r²SCAN gives a neutral Se vacancy defect in La2AsSe (Pmmn) (32-atom host supercell) a density of states within about 0.4 eV of the Fermi level of 0.453 states/eV per atom.
PBEsol gives half-Heusler RuZrSb a density of states within about 0.4 eV of the Fermi level of 1.110 states/eV per atom.
LDA gives marcasite-type RuN2 a density of states within about 0.4 eV of the Fermi level of 0.547 states/eV per atom.
BLYP predicts that In2V3TiC2 (P3m1) has a density of states within about 0.4 eV of the Fermi level of 0.654 states/eV per atom.
HSE12s predicts that NbTa3VC5 (R3m) has a density of states within about 0.4 eV of the Fermi level of 0.308 states/eV per atom.
HISS predicts that Hg substituting for Al (8-fold site) in NbRh2Al3 (P4/mmm) (1 in 12) has a density of states within about 0.4 eV of the Fermi level of 0.254 states/eV per atom.
r2SCAN+D3(BJ) predicts that a substitutional Se impurity at the O site in Hf2O (Pnnm) (1/8 substitution) has a density of states within about 0.4 eV of the Fermi level of 0.322 states/eV per atom.
HSE06 predicts that the (100) surface of Y3CuO (Cmcm) (7.1 Å film) has a density of states within about 0.4 eV of the Fermi level of 0.577 states/eV per atom.
PBEsol gives SnPd6Nb (P4/mmm) a density of states within about 0.4 eV of the Fermi level of 0.545 states/eV per atom.
N12 gives neutral antisite Al on the Nb sublattice in AlCo5NbTi (Pmm2) (32-atom host supercell) a density of states within about 0.4 eV of the Fermi level of 0.945 states/eV per atom, a spin polarisation near the Fermi level of -13.59 %, a net spin moment of the cell of 2.55 μB and a largest spin moment on one atom of 0.438 μB.
PBEsol predicts that neutral antisite Pt on the Sc sublattice in ZnPt2Sc (I4/mmm) (32-atom host supercell) has a density of states within about 0.4 eV of the Fermi level of 0.290 states/eV per atom.
HSE06 predicts that a substitutional Nb impurity at the Ti site in NiAs-type TiSe (P63/mmc) (1/18 substitution) (remark: doubtful: the k-mesh, or the interpolation on it, may be too coarse) has a density of states within about 0.4 eV of the Fermi level of 0.422 states/eV per atom.
HSE06 predicts that a substitutional Zn impurity at the Pt site in CaF2-type Al2Pt (25% Zn-doped) has a density of states within about 0.4 eV of the Fermi level of 0.308 states/eV per atom.
rev-vdW-DF2 predicts that Hf5Si4 (P63/mcm) has a density of states within about 0.4 eV of the Fermi level of 0.444 states/eV per atom.
optPBE-vdW gives Ni substituting for Cu in Rh3CuAl4 (Pmmm) (1 in 4) a density of states within about 0.4 eV of the Fermi level of 0.386 states/eV per atom.
PBEsol predicts that Lu substituting for Pd (site 1 of 2) in TiAl3-type Pd3In (I4/mmm) (6.67% Lu) has a density of states within about 0.4 eV of the Fermi level of 0.386 states/eV per atom.
HSE06 gives Cu substituting for Mo in MoP (P3m1) (1 in 18) a density of states within about 0.4 eV of the Fermi level of 0.282 states/eV per atom.
HSE06 predicts that a substitutional Cu impurity at the Pt site (site 2 of 3) in AlZn3Pt4Sr2 (P-4m2) (5% Cu-doped) has a density of states within about 0.4 eV of the Fermi level of 0.292 states/eV per atom.
PBEsol gives Al3Ti (Fmmm) a density of states within about 0.4 eV of the Fermi level of 0.461 states/eV per atom.
r²SCAN gives Ga3AlP2Sb2 (Cm) a density of states within about 0.4 eV of the Fermi level of 0.040 states/eV per atom.
r²SCAN predicts that Ni substituting for Pt (8-fold site) in YPt3As (I4mm) (1 in 15) has a density of states within about 0.4 eV of the Fermi level of 0.443 states/eV per atom.
optB88-vdW predicts that a substitutional La impurity at the Sc site (14-fold site) in Ru4VSc3 (P4/mmm) (1/12 substitution) has a density of states within about 0.4 eV of the Fermi level of 0.595 states/eV per atom.
r2SCAN+SOC predicts that Ir5Mg2B2Ge (P4/mbm) has a density of states within about 0.4 eV of the Fermi level of 0.153 states/eV per atom.
TM predicts that a neutral H interstitial in NbCo4Ag (F-43m) (24-atom cell) has a density of states within about 0.4 eV of the Fermi level of 1.091 states/eV per atom, a spin polarisation near the Fermi level of -46.44 %, a net spin moment of the cell of 17.66 μB and a largest spin moment on one atom of 1.445 μB.